Formula, Symmetry, Case, Functional, Remark, ZFS parameter D (spin-spin only) [MHz], Magnitude of the zero-field splitting parameter E (spin-spin contribution only) [MHz]
4H-SiC, P63mc, "C on Si's site next to Mg on Si's site, 4H polytype, charge +1, spin 3/2, on the hexagonal site of Si and the quasi-cubic site of Si, about Cs symmetry", PBEsol on HSE06 geometries, such values missed their lab check; not corrected for spin contamination; values under 150 MHz may be the supercell's, 479, 42
α-Al₂O₃, -, "carbon-fluorine pair (CO–FO), charge +1, spin 1, about C1 symmetry", DD-PBE0 on HSE06 geometries, such values missed their lab check; the ground state is unsure; not corrected for spin contamination; values under 150 MHz may be the supercell's, 21293, 130